First-principles data

r2SCAN run on Si6Ta2W (C222), (001) slab, film thickness 13.0 Å finished: N(E) within ~0.2 eV of EF = 0.545 states/eV per atom
PBEsol run on GeSiTiZr (P2_1/m), (100) slab, film thickness 9.7 Å finished: N(E) within ~0.2 eV of EF = 0.864 states/eV per atom
PBE run on PW (I4_1md), (110) slab, film thickness 3.4 Å finished: N(E) within ~0.2 eV of EF = 1.047 states/eV per atom
WC run on NiS2 (Pnma), (001) surface, 5.5 Å film finished: N(E) within ~0.2 eV of EF = 0.637 states/eV per atom
r2SCAN+rVV10 run on Mo2Ti (Fmmm) finished: N(E) within ~0.2 eV of EF = 0.974 states/eV per atom, mean carrier speed at the Fermi energy = 4.737 10⁵ m/s
PBEsol run on fcc La (Fm-3m), (311) slab, film thickness 10.8 Å finished: N(E) within ~0.2 eV of EF = 1.699 states/eV per atom
PBEsol+D3(BJ) run on InSbTe3 (R3m), two-dimensional (2D) nanosheet, layer count 2 (remark: doubtful) finished: N(E) within ~0.2 eV of EF = 0.129 states/eV per atom
PBE+D3(BJ) run on C2PTa (P3m1), two-dimensional (2D) nanosheet, layer count 2 finished: N(E) within ~0.2 eV of EF = 0.263 states/eV per atom